First-principles data

Al_Hf–V_O complex at the 180° (010) domain wall in orthorhombic Pca2_1 Hf₀.₅Zr₀.₅O₂, wall retaining the tetragonal pattern and polar-layer alignment, layer-by-layer cation order along [001], q = +1, defect at reduced coordinates (0, 0, 0) and (0.25, -0.25, 0.25) of the nonpolar parent structure, 3-fold oxygen site, 53 Å² of wall per defect; r²SCAN+rVV10; shortest bond of Al (at its best place at the wall): 1.82 Å; Bader charge of Al (at its best place at the wall): 2.59 e; shortest bond of Al (in its preferred domain): 1.82 Å; Bader charge of Al (in its preferred domain): 2.59 e